DFT results

the aqueous cleavage of the Ge-Ge bond of Ge(OH)3-GeH3 (a cluster model of germanium) by acid hydrolysis with H3O⁺ (3 further explicit waters, etchant at 1 mol/L, associative path) was studied in LC-ωPBE-D3(BJ)/SMD//B3LYP-D4 (remark: this method missed its lab check; in ωB97M-V/SMD it lies below a neighboring minimum, so is no barrier from that side; probably too high, as the hydronium must stay beside the bond), where its ΔG(TS3, 2 H transfers) vs. separated reactants at 25 °C equals 197.5 kJ/mol.
Within LAK on r2SCAN geometries, the metal atom (of those within 4 Å) whose 1s level changes most at interstitial H (charge +1) in amorphous InGaZnO4 (cooled at 3 K/ps) (remark: such values missed their lab check; a learned potential made the glass; some sites include a lasting rearrangement of the glass) is found to have an absolute ⁷¹Ga C_Q (mean of 8 sites where that metal is Ga) of 17.7 MHz, a magnitude of the weakest ⁷¹Ga NMR quadrupolar coupling C_Q among 8 such Ga sites of 3.3 MHz, an absolute ⁷¹Ga C_Q (highest of 8 sites where that metal is Ga) of 33.8 MHz and a 1σ spread in the absolute ⁷¹Ga quadrupole coupling constant C_Q across 8 sites where the atom is Ga of 10.1 MHz.